Computed values

β-Si$_{3}$N$_{4}$(0001) functionalized with NH$_{2}$ at 6.0/nm² and NH at 6.0/nm², band of the symmetric C-H stretch of CH2 bonded to C and Ru (2 modes per cell) at the reacting site after the step Ru(dmbd)(CO)3 → Ru(dmbd)(CO)2* + CO (dmbd = 2,3-dimethylbutadiene), simulation cell of 1.5 nm² by PBEsol (remark: the product may have lower forms) → mean bond distance of the stretching bonds 1.097 angstrom
α-cristobalite SiO2(101) with 4.9 single silanols per nm², band of the O-H stretch of OH bonded to Si (one mode per cell) at the reacting site before the step O-SiMe3* + Al2Me6 → O-Al2Me5* + SiMe4 (earlier: SiMe3(NMe2) binds at O-H and loses NMe2 as HNMe2), 1.6 nm² cell by rev-vdW-DF2 → mean bond distance of the stretching bonds 0.975 angstrom
TiN(111), with a full layer of O in the places of the next N, and H on one O in three, band of the symmetric Ti-O stretch of OH bonded to three Ti (mixed with the Ti-O stretch of O bonded to three Ti; the higher in wavenumber of 2 such; 3 modes per cell), 0.9 nm² cell by rev-vdW-DF2 (remark: an idealized termination) → mean bond distance of the stretching bonds 2.133 angstrom
bare Ru(0001), band of the W-Cl stretch of Cl bonded to Ru and W (mixed with the Ru-Cl stretch of Cl bonded to Ru and W; one mode per cell) at the reacting site after the step WCl5 → WCl4* + Cl*, 1.0 nm² cell by PBEsol (remark: other bonds also changed, which the equation doesn't show; the product may have lower forms) → mean bond distance of the stretching bonds 2.356 angstrom
bare Ir(111), band of the symmetric C-H stretch of CH3 bonded to Pt (3 modes per cell) at the reacting site after the step Pt(MeCp)Me3 → C9H15Pt* + H* (Pt(MeCp)Me3 dissociates at a C-H bond of the ring's methyl), 1.0 nm² cell by PBEsol (remark: the product may have lower forms) → mean bond distance of the stretching bonds 1.102 angstrom
OH-functionalized 4H-SiC(0001) with one group per top-layer Si atom, band of the Si-O stretch of OH bonded to Si (the higher in wavenumber of 2 such; one mode per cell) at the reacting site before the step O-H* + HfCl4 → O-HfCl3* + HCl, simulation cell of 1.0 nm² by PBEsol (remark: an idealized termination) → mean bond distance of the stretching bonds 1.665 angstrom
bare Mo(110), band of the W-F stretch of F bonded to W (one mode per cell) at the reacting site before the step WF4* → WF3* + F* (earlier: WF6 dissociates at its bond to F, then the fragment gives F to the face), 1.1 nm² cell by r2SCAN+rVV10 → mean bond distance of the stretching bonds 1.857 angstrom, longitudinal interatomic force constant (Cartesian IFC) of the bond 25.5 eV/Å²
sphalerite-type ZnS(110) with a 2:1 mix of molecular and dissociated (SH + H) H$_{2}$S, totaling one molecule per surface Zn, band of the S-H stretch of hydrogen-bonded SH2 bonded to Zn (the lower in wavenumber of 2 such; one mode per cell), simulation cell of 1.2 nm² by rev-vdW-DF2 → mean bond distance of the stretching bonds 1.404 angstrom